At the DFT-PBEsol level, Mn3FeNi4 (space group P4/mmm) (-1% biaxial strain in the (001) plane) shows a net magnetic moment μ of 2.00 Bohr magnetons per atom.

At the PBE+U level, trigonal CrTl2O2F (space group No. 164) shows a net magnetic moment μ of 0.50 Bohr magnetons per atom.

At the DFT-HSE06 level, WVSe4 (space group P-6m2) (on the lattice of WMoSe4) shows a net magnetic moment μ of 0.17 Bohr magnetons per atom.

According to PBE+U, Ba2NiCo2O6 (space group R-3m) has a net magnetic moment μ of 0.00 Bohr magnetons per atom.